DFT results

| Formula | Symmetry | Case | Method | N(E) within ~0.2 eV of EF [states/eV per atom] | Spin polarization around the Fermi energy [%] | Maximum site-projected spin moment [μ_B] | Energy difference ΔE with respect to the ferromagnetically initialised state [meV per Mn atom] |
|---|---|---|---|---|---|---|---|
| InMn6Sb | P-6m2 | spins antiparallel between neighbouring (0001) planes | GGA-PBE | 0.724 | -23.65 | 2.091 | -49.79 |